DFT results

[DFT (PBE)] ordered CoGa0.5Al0.5 in P4/mmm, biaxial ε∥ = +2%, (110) plane (remark: without LO-TO splitting): highest optical phonon frequency at Γ = 338 1/cm